Relaxed structures from a DFT study of the gas-phase abstraction Al(CH3)3 + F → Al(CH2)(CH3)2 + HF

They can include metastable forms and fragments. Learned potentials proposed many of the starting structures.

The reactants' complex (1 Al, 3 C, 1 F and 9 H atoms, doublet), relaxed in ωB97X-D3(BJ):
14
pbc="F F F"
Al 0.698 -0.088 0.186
C -1.555 -0.49 1.058
H -1.408 0.124 1.951
H -2.143 -0.086 0.229
H -1.43 -1.573 1.14
C 0.555 -1.272 -1.359
H 0.381 -2.321 -1.071
H -0.252 -0.966 -2.045
H 1.495 -1.249 -1.939
C 0.562 1.857 0.096
H -0.237 2.188 -0.589
H 1.508 2.284 -0.283
H 0.377 2.312 1.083
F 1.449 -0.721 1.544
